| crystal | case | method | remark | result |
|---|---|---|---|---|
| amorphous gallium zinc oxide with an atomic Ga:Zn ratio of 5:1 | O atom (bonded to 4 Ga; to 3 Ga without the defect; 3.62 Å from the defect) at an O vacancy with two H 2.7 and 4.2 Å away (charge +2; as one H on metal and a hydroxyl; the missing O was bonded to 3 Ga; the metals nearest to the vacant site are Ga at 2.0 Å, Ga at 2.1 Å, Ga at 2.4 Å, Ga at 2.8 Å and Ga at 3.4 Å) | r²SCAN | not checked against measurements; a learned potential made the glass; without the cell's charged background, about 0.2 eV higher per unit of positive charge; with the core hole its sign may differ | ΔEB(O 1s, initial state) with respect to the pristine-film O average 0.35 eV; initial-state contribution to the O 1s binding energy shift, referenced to the same atom with no defect present 0.08 eV |
| the reactant complex of the gas-phase insertion CuCl + SiHCl → Cu(SiHCl2) | singlet | PW6B95-D3(BJ)//ωB97X-D3(BJ) | not checked against measurements | ΔH(298 K) relative to separated reactants -170.4 kJ/mol |
| bare Pt(111) | ordered monolayer of the carboxylic acid C5H10O2 (R-COOH → RCOO* + ½ H2, R = butyl), 4.28 molecules per nm², 2 per cell | BEEF-vdW on rev-vdW-DF2 geometries | this kind of calculation missed its lab check; such changes were mostly too negative | ΔΦ -1.76 eV |
| AlN | Sn replacing Al, charge 0, spin 1/2, about Cs symmetry, nucleus: N with 4 Al at 1.89 to 1.90 Å, 3.49 Å from the atom with the most spin | HSE06 | this charge is never the stable one | isotropic hyperfine parameter A_iso of ¹⁴N 7.07 MHz; ¹⁴N anisotropic hyperfine constant b (A∥ = a + 2b) 0.51 MHz; ¹⁴N NQCC -0.08 MHz; spin-up minus spin-down electron count in the atom's Voronoi cell 0.015 electrons; integrated s spin density inside the atomic PAW sphere 0.002 electrons; spin-up minus spin-down p occupation in the atom's PAW sphere 0.005 electrons |
| Ru at the Σ19 (331)[1-10] symmetric tilt CSL boundary in fcc Cu | substituting for Cu, 0.9 solute atoms per nm² | LAK + Landauer transport | the same calculation in r2SCAN missed its lab check on pure metals' clean boundaries; may not be converged | impurity-induced excess boundary resistance (resistance × area) 0.128 fΩ m²; AR 0.392 fΩ m²; average reflection probability R 31.1 %; G/A (Landauer) 0.7946 ×10¹⁵ S/m² |
| transition state of the gas-phase protolysis MoHCp2(OH) + H2O → MoCp2(OH)2 + H2 | singlet path | ωB97X-D3(BJ) | - | H–H bond-forming distance 1.00 Å; Mayer bond order of the forming H-H bond 0.42 |
| 2H-MoS2 (P63/mmc) with Ru on 4.17% of the Mo sites (7.7×10²⁰ cm⁻³) | bulk layered crystal, periodic array of neutral dopants, at the undoped r2SCAN+rVV10 lattice, site symmetry mm2, no spin-orbit coupling | LAK on r²SCAN+rVV10 geometries | not checked against measurements; another form is close in energy, and other methods may prefer it; the valence band edge is ill-defined | calculated band center of the lowest impurity band in the band gap, measured from the valence band maximum 0.22 eV; calculated bottom of the lowest impurity band in the gap, above the valence band edge 0.14 eV; calculated top of the lowest impurity band in the band gap, measured from the valence band maximum 0.28 eV; filling of the lowest impurity band in the gap 100 %; Ru contribution to the lowest impurity band within the band gap 21 %; Ru-neighbor fraction of the lowest IB in the gap 12 % |
| an O vacancy with added N near the interface of amorphous SiO2 on amorphous InGaZnO4 (model 2) | 0.5 Å into the amorphous InGaZnO4 from interface 2 | HSE06 | one site in one model; shallow levels aren't counted; includes a wider rearrangement of the stack; a more oxidized form may be more stable; a charge that is stable in HSE06 wasn't tried in r2SCAN | thermodynamically stable charge state with EF at the valence band maximum of amorphous InGaZnO4 5 e |
| bare TiN(100) surface | surface Ti atom (bonded to H and 5 N; 0.1 Å above the adsorbate-free surface's top heavy atom) beside the adsorbed product of the step H2S → SH* + H* (H2S dissociates at a bond to H), coverage 0.86 per nm² | PBEsol ΔSCF on r²SCAN+rVV10 geometries | its lab check passed, but had no case like this; the product may have lower forms | Ti 2p3/2 chemical shift referenced to the substrate's own Ti 2p3/2 line 0.13 eV |
| sapphire (Al2O3) | vacancy–Y defect pair (v_Al–Y_Al), charge 0, spin 1/2, about C1 symmetry, nucleus: Al with 6 O at 1.86 to 1.94 Å, 1.89 Å from the atom with the most spin | PBEsol on HSE06 geometries | a lower, rearranged state exists | quadrupole coupling constant CQ(²⁷Al) -2.90 MHz; spin-up minus spin-down electron count in the atom's Voronoi cell -0.003 electrons |
| interstitial H near the interface of SiO2 on the polar faces of 4H-SiC (model 3) | 2.0 Å into the amorphous SiO2 from interface 2, the C face, (000-1), of 4H-SiC against SiO2, bonded to 1 C at charge +1, bonded to 1 C at charge -1, Fermi level at the VBM of 4H-SiC, against H2 molecules | r²SCAN | one site in one model; includes a wider rearrangement of the stack; its depth differs with its charge; not checked against measurements | formation energy (q = -1) 0.84 eV |
| a-InGaZnO (In:Ga:Zn = 5:1:6) | O atom (of a hydroxyl; neighbours Zn at 2.05 Å (which has 4 O), In at 2.18 Å (6 O), In at 2.22 Å (5 O); H at 1.020 Å; 1.02 Å from the defect) at interstitial H (charge +1; as a hydroxyl; nearest metals Zn at 2.2 Å, In at 2.5 Å, Zn at 2.5 Å, In at 2.5 Å and In at 2.6 Å), 1 eV broadening, energy scale calibrated to ZnO's measured peak | r²SCAN with half a core hole | such values missed their lab check; a learned potential made the glass | X-ray absorption onset E_onset at the O K edge (0.25 Mb criterion) 532.90 eV; intensity-weighted mean energy of the O K-edge absorption (528–548 eV) 540.25 eV; position of the 1st of 2 absorption peaks at the O K edge 534.2 eV; O K-edge absorption peak energy (2nd of 2 peaks) 540.8 eV |